Simulation summary

When oxygen trapped by the aluminum vacancy in platinum dialuminide (#225) (O adjacent to 3 Al, after one Pt hops from its regular site into the Al vacancy) is calculated with DFT (r2SCAN) (remark: rough, from a coarse k-mesh), the relaxation volume is -6.8 Å³.
We ran hybrid DFT (HSE06) on P at the N position in aluminum nitride (energetically preferred configuration in each charge state) (remark: not checked against measurements) and found that its relaxation volume (charge 0) is 15.2 Å³, its slope of the formation energy with tensile biaxial strain in the (001) plane (charge 0) is -296 meV/% and its slope of the formation energy with tensile strain under uniaxial stress along [100] (charge 0) is -105 meV/%.